Simulation summary

Calculations on antipolar orthorhombic (Pbca) HfO2 with Se on 3.12% of the anion sites (no external stress, supercell composition Hf32O62Se2) with LDA (remark: not checked against measurements) yield a shortest cell edge in the pseudocubic setting of 4.995 Å, an intermediate pseudocubic lattice parameter of 5.028 Å and a length of the longest pseudocubic cell edge of 5.219 Å.

With PBEsol, we obtain for tetragonal (P42/nmc) HfO2 with Mg on 6.25% of the cation sites and W on 6.25% of the cation sites (stress-free, one quasi-random Hf28Mg2W2O64 cell) (remark: not checked against measurements; the tetragonal cell is distorted, and is tetragonal only on average) a shortest cell edge in the pseudocubic setting of 5.040 Å, an intermediate pseudocubic lattice parameter of 5.050 Å and a length of the longest pseudocubic cell edge of 5.218 Å.

Calculations on P21/c Hf0.25Zr0.75O2 with 3.12% of the cations replaced by Si (fully relaxed, single Zr24Hf7SiO64 SQS) with PBEsol (remark: not checked against measurements) yield a shortest cell edge in the pseudocubic setting of 5.135 Å, an intermediate pseudocubic lattice parameter of 5.173 Å and a length of the longest pseudocubic cell edge of 5.316 Å.

Calculations on antipolar orthorhombic (Pbca) ZrO2 where Mg occupies 3.12% of the cation sites and the O sublattice has 1.56% compensating and 1.56% uncompensated vacancies (fully relaxed, single Zr31MgO62 SQS) with r2SCAN (remark: not checked against measurements) yield a shortest cell edge in the pseudocubic setting of 5.042 Å, an intermediate pseudocubic lattice parameter of 5.101 Å and a length of the longest pseudocubic cell edge of 5.256 Å.